Simulation summary

Compound & Space group & Case & Method & Remark & Result & lab value \\
\hline
Y2Re4GaGeC2 & Amm2 & - & DFT (PBEsol) & - & density of states within about 0.2 eV of the Fermi level 0.418 states/eV per atom & - \\
monoclinic Co4HfSi4Zr & C2/m, monoclinic & - & DFT (PBEsol) & - & shortest distance from Co to its first shell of neighbours 2.220 Å; longest distance from Co to its first shell of neighbours 2.228 Å & - \\
trigonal CdMg2O4Zn & P3m1, trigonal & -1% (11-20) biaxial strain & HSE06@PBE & - & theoretical band gap 2.41 eV & - \\
In2PAs & R-3m & - & DFT (PBEsol) & - & bulk modulus 78 GPa & - \\
monoclinic NbSi4TaZr2 & P2/m, monoclinic & -1% (100) biaxial strain & DFT (r2SCAN) & - & lattice constant a 6.508 Å; lattice constant b 3.673 Å; lattice constant c 6.394 Å; density 6.530 g/cm³; mean distance to the nearest neighbour 2.600 Å; shortest distance from Si to its first shell of neighbours 2.575 Å & - \\
cubic IrY & Pm-3m, cubic & lattice parameters set to LuIr values & SevenNet-0 (machine-learned potential) & - & longitudinal speed of sound in a polycrystal 4.303 km/s; transverse speed of sound in a polycrystal 1.748 km/s; elastic Debye temperature 221.2 K & - \\
hexagonal Cu2MgO4Ti & P-6m2, hexagonal & - & AM05 & doubtful: it includes the strain energy of another functional's geometry & formation energy -1.65 eV per atom & - \\
wurtzite MgSe & - & - & PBE0@PBE & - & theoretical smallest direct gap 4.266 eV & MgSe (zinc blende, F-43m): band gap 4.05 eV (300 K) \\
tetragonal GeHfO8SiZr & I-4m2, tetragonal & - & DFT-LDA & - & lattice constant a 6.590 Å; lattice constant c 6.075 Å; density 6.274 g/cm³; mean distance to the nearest neighbour 1.751 Å & - \\
InTe & - & two-dimensional structure, ε_biax = +1% in plane & DFT (PBE) & - & lowest optical phonon at the zone centre (negative if imaginary) 31.10 cm⁻¹ & - \\
Hf2Ti2VSi3 & Pm & +1.5% biaxial strain in the (010) plane & DFT (PBEsol) & - & magnetic moment 0.08 μB per atom & - \\
MoWO6 & P4mm & -2.4% uniaxial strain along [110] & DFT (PBE) & doubtful: the cells may differ in a second way, such as a distortion that only some of them made, so their differences needn't come from the stated change & electron effective mass 0.35 electron masses & - \\